With PBEsol, with HSE06's band energies, we obtain for InGaAl2O6 (C2/c) (remark: not converged) a hole transport lifetime τtr of 4 fs, a weighted hole mobility μ(m*_DOS/me)^(3/2) of 17 cm² V⁻¹ s⁻¹ and an ambipolar mobility of 5.9 cm² V⁻¹ s⁻¹.